First-principles data

We ran r2SCAN meta-GGA on P at the Σ5 (310)[001] symmetric tilt grain boundary in fcc Cu (substituting for Cu 2.1 Å from the boundary plane, one solute atom per 0.81 nm²) (remark: this method missed its lab check) and found that its segregation energy relative to a substitutional site in bulk Cu (negative = favorable segregation) is -0.26 eV.